According to DFT (LDA), BTaO4 (F-43m) has a bulk elastic modulus of 144 GPa.
According to DFT-PBEsol, InGa5PBi5 (Pmm2) has a bulk elastic modulus of 45 GPa.
At the DFT-PBEsol level, Na2HgBr3Cl (Amm2) shows a bulk elastic modulus of 15 GPa.
According to DFT-PBEsol, PbSi4C5 (P3m1) has a bulk elastic modulus of 187 GPa.